First-principles data

- Ba2Ca2SeSTe2 (Pm), 1 + 1 superlattice: GLLB-SC (remark: doubtful) electron effective mass 0.41 m_e